Ti2SiAs3 in P-4m2, neutral arsenic-on-silicon antisite (As_Si), 48-atom host supercell, chemical potentials taken from the elemental phases by OFR2 (remark: doubtful: it includes the strain energy of another functional's geometry) → defect formation energy 0.28 eV
ZrCu2Sn in P63/mmc, neutral vacancy on the tin sublattice (V_Sn), 32-atom host supercell, chemical potentials taken from the elemental phases by hybrid DFT (HSE06) (remark: doubtful: it includes the strain energy of another functional's geometry) → defect formation energy 2.50 eV
FeCoNi4S8 in I-4m2, neutral sulfur-on-nickel antisite (S_Ni), 28-atom host supercell, chemical potentials taken from the elemental phases by DFT-LDA (remark: doubtful: it includes the strain energy of another functional's geometry) → defect formation energy 1.86 eV
Cd7ZnS7Te in R3m, neutral Cd vacancy (site 6 of 7), 48-atom cell, from the pure elements by DFT (r2SCAN) → defect formation energy 4.08 eV
Ba4Rh2AuZn in P-6m2, neutral Zn vacancy, 32-atom cell, from the pure elements by hybrid DFT (HSE06) (remark: doubtful: it includes the strain energy of another functional's geometry) → defect formation energy 0.92 eV
NaLuPd6O8 in Pm-3, neutral sodium-on-palladium antisite (Na_Pd), 32-atom host supercell, chemical potentials taken from the elemental phases by MACE-MPA-0 (machine-learned potential) → defect formation energy -1.34 eV
Ru5CoAl6 in P4/mmm, neutral nitrogen interstitial (N_i), 24-atom host supercell, chemical potentials taken from the elemental phases by DFT (r2SCAN) → defect formation energy 0.51 eV
Rb2GeCl4Br2 in I4/mmm, neutral Rb vacancy, 36-atom cell, from the pure elements by WC (remark: doubtful: it includes the strain energy of another functional's geometry) → defect formation energy 4.93 eV
BaPtN in P42/mmc, neutral Pt vacancy, 24-atom cell, from the pure elements by MACE-MPA-0 (machine-learned potential) → defect formation energy 1.61 eV
V6IrAu in Pm-3, neutral boron interstitial (B_i), 32-atom host supercell, chemical potentials taken from the elemental phases by hybrid DFT (HSE06) (remark: doubtful: it includes the strain energy of another functional's geometry) → defect formation energy 1.45 eV
SrAu10Zn2 in P-1, neutral zinc-on-gold antisite (Zn_Au) (site 2 of 6), 26-atom host supercell, chemical potentials taken from the elemental phases by PET-OMat-S (machine-learned potential) → defect formation energy -0.38 eV
In2PAs in Pmm2, neutral In vacancy (site 1 of 5), 32-atom cell, from the pure elements by DFT (r2SCAN) (remark: doubtful) → defect formation energy 3.80 eV
TaW4Mo in P21/m, neutral W vacancy (next to 3 Mo and 5 W), 24-atom cell, from the pure elements by DFT (PBEsol) → defect formation energy 4.55 eV
Zr6AuSn in Pm-3, neutral Sn-on-Au antisite, 32-atom cell, from the pure elements by MACE-MPA-0 (machine-learned potential) → defect formation energy -0.15 eV
Nb3V2C2N3 in P3m1, neutral vacancy on the vanadium sublattice (v_V) (next to 3 C and 3 N), 40-atom host supercell, chemical potentials taken from the elemental phases by hybrid DFT (HSE06) (remark: doubtful: it includes the strain energy of another functional's geometry) → defect formation energy 4.44 eV
Ni3CuAl4 in Pmmm, neutral vacancy on the aluminum sublattice (V_Al) (next to 4 Cu and 4 Ni), 32-atom host supercell, chemical potentials taken from the elemental phases by PET-OMat-S (machine-learned potential) → defect formation energy 1.64 eV
YSc2Ga3N6 in C2/m, neutral vacancy on the nitrogen sublattice (V_N) (site 2 of 2), 36-atom host supercell, chemical potentials taken from the elemental phases by r²SCAN+D3(BJ) → defect formation energy 3.85 eV
Ti10CuSb5 in C2, neutral copper-on-titanium antisite (Cu_Ti) (6-fold site), 32-atom host supercell, chemical potentials taken from the elemental phases by hybrid DFT (HSE06) (remark: doubtful: it includes the strain energy of another functional's geometry) → defect formation energy 1.43 eV
Cr3GaTiSe8 in R3m, neutral Se interstitial, 26-atom cell, from the pure elements by hybrid DFT (HSE06) (remark: doubtful: it includes the strain energy of another functional's geometry) → defect formation energy 2.06 eV
Ga5AlNP5 in Pm, neutral vacancy on the phosphorus sublattice (V_P) (site 5 of 5), 24-atom host supercell, chemical potentials taken from the elemental phases by DFT (r2SCAN) → defect formation energy 3.48 eV
Cd2Zn5Te7 in R3m, neutral vacancy on the tellurium sublattice (V_Te) (site 4 of 7), 42-atom host supercell, chemical potentials taken from the elemental phases by hybrid DFT (HSE06) (remark: doubtful: it includes the strain energy of another functional's geometry) → defect formation energy 2.46 eV
YPd4Sb2 in P42/mnm, neutral Sb vacancy, 28-atom cell, from the pure elements by DFT (PBEsol) → defect formation energy 2.10 eV
CaSnO3 (calcium metastannate) in P21/c, neutral vacancy on the oxygen sublattice (V_O) (next to 2 Ca and 2 Sn), 40-atom host supercell, chemical potentials taken from the elemental phases by hybrid DFT (HSE06) (remark: doubtful: it includes the strain energy of another functional's geometry) → defect formation energy 4.42 eV
Nb5Ru3 in P4/mmm, neutral niobium-on-ruthenium antisite (Nb_Ru) (site 1 of 2), 32-atom host supercell, Ru-rich regime by DFT (PBEsol) → defect formation energy -0.18 eV